{"formula": "hexagonal CaPd4Ga6", "sg": "No. 187", "xc": "DFT-r2SCAN", "formation energy [eV/atom]": -0.60}
{"formula": "tetragonal ZrTiPd", "sg": "No. 107", "xc": "DFT-PBEsol", "remark": "without LO-TO splitting", "highest zone-center phonon [cm-1]": 269}
{"formula": "tetragonal Sn2HgS3", "sg": "No. 139", "case": "(001) facet, 17.7 Å thick", "xc": "DFT-PBEsol", "calculated band gap [eV]": 0.00}
{"formula": "rhombohedral OsTlO3", "sg": "No. 148", "xc": "DFT-HSE06", "calculated smallest direct gap [eV]": 0.351}
{"formula": "monoclinic wolframite scandium orthoniobate", "case": "Ca at the Sc position, site fraction 1/4", "xc": "DFT (LDA)", "net spin moment of the cell [μB]": 0.964, "largest spin moment on one atom [μB]": 0.074}
{"formula": "tetragonal RuPt4Pd3", "sg": "No. 139", "xc": "r2SCAN+SOC", "density of states within about 0.4 eV of the Fermi level [states/eV per atom]": 1.324}
{"formula": "orthorhombic Hf2V2C3N", "sg": "No. 47", "case": "neutral vanadium vacancy (next to 4 C and 2 N), relative to the pure elements, supercell of 32 atoms", "xc": "DFT-r2SCAN", "formation energy [eV]": 3.44}
{"formula": "trigonal TaMoCN", "sg": "No. 164", "case": "P at the C position, site fraction 1/8", "xc": "DFT-r2SCAN", "lattice constant a [Å]": 2.964, "lattice constant c [Å]": 11.61, "mean distance from the doped site to its 6 nearest neighbours [Å]": 2.377, "change in volume per atom [%]": 2.703}
{"formula": "orthorhombic RhIn5", "sg": "No. 51", "case": "Ag at the In position (site 1 of 4), site fraction 1/20", "xc": "DFT-PBEsol", "density of states within about 0.4 eV of the Fermi level [states/eV per atom]": 0.372}
{"formula": "cubic CaLa3Se4", "sg": "No. 221", "xc": "MVS", "density of states within about 0.4 eV of the Fermi level [states/eV per atom]": 0.504}
{"formula": "HfZrCSi", "case": "(110) film, about 12 Å thick (on the ordered crystal's own axes), with Ti for the outermost Si", "xc": "DFT-HSE06", "density of states within about 0.2 eV of the Fermi level [states/eV per atom]": 0.296, "spin polarisation near the Fermi level [%]": -33.69, "largest spin moment on one atom [μB]": 1.772}
{"formula": "monoclinic RbTi5Se8", "sg": "No. 12", "xc": "HSE12s", "density of states within about 0.4 eV of the Fermi level [states/eV per atom]": 0.352}